Computed values

crystal, symmetry, system, method, remark, migration energy [eV]
monoclinic ZrO₂, "P2₁/c, #14", "interstitial Ga (Gaᵢ) diffusion, path: the lowest for long-range travel along one line, charge +1", HSE06, not checked against measurements, 2.68